Simulation summary

Q: What does r²SCAN give for an In atom (bonded to 4 O; 3.14 Å from the defect) at an O vacancy holding one H (charge +1; as H on metal; the missing O was bonded to 2 In and 2 Ga; nearest metals Ga at 1.8 Å, In at 2.1 Å, Ga at 2.3 Å, In at 2.5 Å and In at 3.6 Å) in melt-quenched amorphous InGaZnO<sub>4</sub> (quench rate 270 K/ps) (remark: not checked against measurements; a learned potential made the glass; without the cell's charged background, about 0.2 eV higher per unit of positive charge; with the core hole its sign may differ)?
A: The initial-state In 1s core-level shift (CLS) from the mean In binding energy in the defect-free film is 0.09 eV and the In 1s binding energy shift in the initial-state approximation, relative to the same atom without the defect is 0.03 eV.

Task: estimate the r²SCAN result for an In atom (with a share of the trapped electrons; neighbours O at 2.14, 2.19, 2.22, 2.29 and 2.53 Å; nearest metal Zn at 2.85 Å; 1.84 Å from the defect) at an O vacancy (charge 0; the missing O was bonded to 3 In and 1 Zn; nearest metals In at 1.8 Å, In at 2.0 Å, Zn at 2.1 Å, In at 2.6 Å and Ga at 3.3 Å) in amorphous indium gallium zinc oxide with an atomic ratio of In:Ga:Zn = 2:1:1 (remark: not checked against measurements; a learned potential made the glass; with the core hole its sign may differ).
Answer: initial-state In 1s core-level shift (CLS) from the mean In binding energy in the defect-free film 0.19 eV and In 1s binding energy shift in the initial-state approximation, relative to the same atom without the defect 0.50 eV